With HSE06 hybrid DFT, we obtain for SrSiF<sub>6</sub> [R-3, rhombohedral] a calculated smallest direct band-gap energy E<sub>g</sub>,dir of 10.10 eV and a calculated electronic band gap E<sub>g</sub> with SOC included of 9.91 eV. With GW (G0W0 from r2SCAN), we obtain for In2Se3 [Imm2] a calculated smallest direct band-gap energy E<sub>g</sub>,dir of 1.46 eV, a quasiparticle weight at the valence band maximum of 0.74, a CBM quasiparticle weight Z of 0.78, a calculated electronic band gap E<sub>g</sub> with SOC included of 1.41 eV and a calculated smallest same-k valence-to-conduction gap with SOC of 1.44 eV. Measurements on In2Se3 (phase not stated) find a smallest direct gap of 1.42 eV (direct). Measurements on In2Se3 (α) find a band gap of 1.2 eV. With HSE06 hybrid DFT, we obtain for CaTe<sub>2</sub> [Pa-3, cubic] a calculated smallest direct band-gap energy E<sub>g</sub>,dir of 2.64 eV, a calculated electronic band gap E<sub>g</sub> with SOC included of 2.47 eV and a calculated smallest same-k valence-to-conduction gap with SOC of 2.47 eV. Calculations on CuNiS<sub>2</sub>O<sub>8</sub> [P2<sub>1</sub>/c, monoclinic] with HSE06 hybrid DFT yield a calculated smallest direct band-gap energy E<sub>g</sub>,dir of 3.89 eV. Calculations on KClF6 [R-3] with r2SCAN meta-GGA yield a calculated smallest direct band-gap energy E<sub>g</sub>,dir of 3.60 eV. Calculations on Sr3GaN3 [Pnma] with HSE06 hybrid DFT yield a calculated smallest direct band-gap energy E<sub>g</sub>,dir of 2.07 eV and a calculated electronic band gap E<sub>g</sub> with SOC included of 2.07 eV. Calculations on Co<sub>4</sub>Gd<sub>8</sub>Ba<sub>5</sub>O<sub>21</sub> [I4/m, tetragonal] with HSE06 hybrid DFT yield a calculated smallest direct band-gap energy E<sub>g</sub>,dir of 3.74 eV. With HSE06 hybrid DFT, we obtain for PuBrCl<sub>3</sub> [Cmcm, orthorhombic] a calculated smallest direct band-gap energy E<sub>g</sub>,dir of 2.12 eV. With HSE06 hybrid DFT, we obtain for CaPtB<sub>2</sub>O<sub>6</sub> [R-3, rhombohedral] a calculated smallest direct band-gap energy E<sub>g</sub>,dir of 4.27 eV, a calculated electronic band gap E<sub>g</sub> with SOC included of 4.09 eV and a calculated smallest same-k valence-to-conduction gap with SOC of 4.25 eV. With HSE06 hybrid DFT, we obtain for CrIn<sub>3</sub>O<sub>6</sub> [R-3, rhombohedral] a calculated smallest direct band-gap energy E<sub>g</sub>,dir of 3.06 eV. Calculations on WLi<sub>6</sub>KO<sub>6</sub> [R-3m, rhombohedral] with HSE06 hybrid DFT yield a calculated smallest direct band-gap energy E<sub>g</sub>,dir of 1.81 eV. With r2SCAN+U, we obtain for KNaV<sub>4</sub>O<sub>9</sub>·2H<sub>2</sub>O [C2/c, monoclinic] a calculated smallest direct band-gap energy E<sub>g</sub>,dir of 2.20 eV. Calculations on KFr<sub>4</sub>P<sub>4</sub> [Cm, monoclinic] with HSE06 hybrid DFT yield a calculated smallest direct band-gap energy E<sub>g</sub>,dir of 0.77 eV. Calculations on GdCsO<sub>2</sub> [R-3m, rhombohedral] with HSE06 hybrid DFT yield a calculated smallest direct band-gap energy E<sub>g</sub>,dir of 4.03 eV. Calculations on Li2UI6 [P-31c] with r2SCAN+rVV10 yield a calculated smallest direct band-gap energy E<sub>g</sub>,dir of 1.03 eV and a calculated electronic band gap E<sub>g</sub> with SOC included of 0.85 eV. With HSE06 hybrid DFT, we obtain for MoTl<sub>2</sub>Cl<sub>2</sub>F<sub>4</sub> [C2/m, monoclinic] a calculated smallest direct band-gap energy E<sub>g</sub>,dir of 2.55 eV.